Simulation summary

Task: estimate the DFT-r2SCAN result for ZnTiN$_{2}$ (I$\bar{4}$2d, no. 122).
Answer: root-mean-square displacement of Zn along one axis at 0 K 0.042 angstrom, root-mean-square displacement of Ti along one axis at 0 K 0.038 angstrom and root-mean-square displacement of N along one axis at 0 K 0.053 angstrom

Task: estimate the r²SCAN + spin-orbit coupling result for electrons in β-Li2TiO3 (C2/c).
Answer: maximum power factor per unit relaxation time (PF/τ) at room temperature 13 ×10¹⁰ W/(m K² s), maximum power factor per unit relaxation time (PF/τ) at 600 K 21 ×10¹⁰ W/(m K² s) and maximum power factor per unit relaxation time (PF/τ) at 900 K 24 ×10¹⁰ W/(m K² s)

Q: What does r²SCAN + spin-orbit coupling give for hole carriers in ordered PbZr$_{0.5}$Ti$_{0.5}$O$_{3}$ (R3m, no. 160)?
A: The S (600 K, doping 1e+18 cm⁻³) is 656 uV/K, the S (600 K, doping 1e+19 cm⁻³) is 458 uV/K, the S (600 K, doping 1e+20 cm⁻³) is 263 uV/K and the S (600 K, doping 1e+21 cm⁻³) is 96 uV/K.

Task: estimate the r²SCAN+rVV10 result for GeSbTe (Pnna, no. 52) (remark: without LO-TO splitting).
Answer: highest-frequency Γ mode without LO–TO splitting 262 cm⁻¹